Simulation summary

HfTiZnN [Cmcm, orthorhombic], (010)-oriented surface
functional: DFT (r2SCAN)
γ_surf: 1.73 J m⁻²

Ti2GaN [P6_3/mmc, hexagonal], (10-12)-oriented surface
functional: DFT (r2SCAN)
γ_surf: 2.15 J m⁻²

LiMgTa4O12 [Cmmm, orthorhombic], (010)-oriented surface
functional: DFT (r2SCAN)
γ_surf: 0.90 J m⁻²

LaThNi2 [Pmmn], (001) surface, no spin
functional: r2SCAN+rVV10
γ_surf: 0.75 J m⁻²

MgZnSeS [P3m1], (10-10) surface
functional: r2SCAN+rVV10
γ_surf: 0.62 J m⁻²

WTc2As [Fm-3m, cubic], (110)-oriented surface
functional: r2SCAN+rVV10
γ_surf: 1.98 J m⁻²

BaMg2Sb2 [P-3m1, trigonal], (01-11)-oriented surface
functional: r2SCAN+rVV10
γ_surf: 0.50 J m⁻²

Hg2CdCl6 [P-31m, trigonal], (10-12)-oriented surface
functional: r2SCAN+rVV10
γ_surf: 0.18 J m⁻²

SnTaSe2 [P-6m2, hexagonal], (0001)-oriented surface
functional: DFT (r2SCAN)
γ_surf: 0.31 J m⁻²

HfSi2 [Fddd, orthorhombic], (311)-oriented surface
functional: DFT (r2SCAN)
γ_surf: 1.79 J m⁻²

1T'''-MoS2 [P31m], (10-10) surface
functional: r2SCAN+rVV10
γ_surf: 0.73 J m⁻²

CsIr2Si2 [I4/mmm, tetragonal], (001)-oriented surface
functional: DFT (r2SCAN)
γ_surf: 0.35 J m⁻²